r2SCAN+SOC predicts that the (110) surface of Ir4Al [I4/m] (8.5 Å film) has a WF of 5.19 eV. N12-SX gives rubidium silver carbide (RbAgC2) [P4/mmm, No. 123] a computed bandgap energy of 3.47 eV. OFR2 predicts that W5Mo intermetallic [P4/mmm, No. 123] has a mean density of states in a window of roughly ±0.2 eV centred on EF of 0.489 states/eV per atom. HSE06 predicts that a (010)-oriented surface of strontium tin sulfide (SrSnS2) [Cm, No. 8] (8.8 Å thin film) has a computed bandgap energy of 1.41 eV. PBEsol predicts that Ru substituting for Rh in TiRh3 [P63/mmc] (1 in 18) has a mean density of states in a window of roughly ±0.4 eV centred on EF of 0.896 states/eV per atom. r2SCAN predicts that P substituting for N (site 1 of 3) in Al5BN3As3 [P3m1] (1 in 12) has a mean density of states in a window of roughly ±0.4 eV centred on EF of 0.073 states/eV per atom. HSE06 predicts that a (11-20)-oriented surface of Y2CS [P63/mmc, No. 194] (9.2 Å thin film) has an electron affinity (EA) of 2.87 eV. N12 predicts that strontium copper oxide (SrCuO2) [Cmcm, No. 63] has a mean density of states in a window of roughly ±0.4 eV centred on EF of 0.177 states/eV per atom. vdW-DF3-opt2 predicts that Zr2CoNiBi2 intermetallic [P-4m2, No. 115] has a volume per atom of 19.8 Å3/atom. r2SCAN predicts that the (11-20) surface of SrTiO3 [R-3] (10.7 Å film) has a surface energy per unit area of 0.66 J/m^2. PBEsol predicts that a (10-10)-oriented surface of NbAu2 intermetallic [P6/mmm, No. 191] (4.0 Å thin film) has a WF of 5.46 eV. r2SCAN+D3(BJ) predicts that Pt3S3TeSe2 [Cm, No. 8] has a S-wave velocity of the polycrystalline material of 1.935 km/s and a Debye temperature derived from elastic moduli of 231.5 K. HLE17 gives a (001)-oriented surface of beryllium phosphide (BeP2) [P21/c, No. 14] (3.4 Å thin film) an E_vac − E_VBM of 6.59 eV. PBEsol gives a (001)-oriented surface of MgAu6Zn5 intermetallic [Immm, No. 71] (13.1 Å thin film) a mean density of states in a window of roughly ±0.2 eV centred on EF of 0.273 states/eV per atom. r2SCAN+D3(BJ) gives a neutral molybdenum vacancy (Vac_{Mo}) (site 1 of 3) in Mo3VS5Se3 [Pm, No. 6] (supercell of 24 atoms) a mean density of states in a window of roughly ±0.4 eV centred on EF of 0.428 states/eV per atom. HSE06 gives a neutral lanthanum vacancy (VLa) (site 1 of 2) in lanthanum aluminum selenide (La5AlSe8) [I-4, No. 82] (supercell of 28 atoms) a computed maximum bandgap in the neighbourhood of the Fermi energy of 1.337 eV and a computed highest occupied to lowest unoccupied eigenvalue gap of 0.000 eV. N12 gives titanium iridium silicide (Ti2IrSi2) [P4/mbm, No. 127] a volume per atom of 14.3 Å3/atom. rVV10 predicts that zinc mercury sulfide (Zn2HgS3) [P1, No. 1] has a Debye temperature derived from elastic moduli of 240.1 K and a directionally averaged hole effective mass (harmonic mean) of 0.674 m_0. PBEsol gives Au substituting for Pt in PtPdCuSn [I-4m2] (1 in 8) a ΔE_sub of 0.85 eV. r2SCAN gives germanium incorporated on the aluminum sublattice (GeAl) in D03 Fe3Al (substituted fraction x = 1/8) (remark: doubtful) a net spin magnetisation per cell of 59.04 μB. r2SCAN predicts that CaLaZnIn [F-43m] has a mean density of states in a window of roughly ±0.2 eV centred on EF of 0.463 states/eV per atom and a mean Fermi velocity ⟨vF⟩ of 4.876 10⁵ m/s. revTPSS predicts that hafnium incorporated on the scandium sublattice (HfSc) (site 2 of 4) in Sc9ZrIn2 intermetallic [P4/mmm, No. 123] (with 11.1% hafnium) has a mean density of states in a window of roughly ±0.4 eV centred on EF of 1.298 states/eV per atom. SevenNet-0 (machine-learned potential) gives As substituting for Si in Hf3Si2 [P4/mbm] (1 in 12) a ΔE_sub of -0.28 eV. PBEsol predicts that Sb substituting for Ag in AgAlS2 [P3m1] (1 in 9) (remark: doubtful: the moment doesn't fit the electron count, so bands are partly filled on this k-mesh) has a net spin magnetisation per cell of 1.34 μB and a highest spin magnetic moment among all atomic sites of 0.219 μB.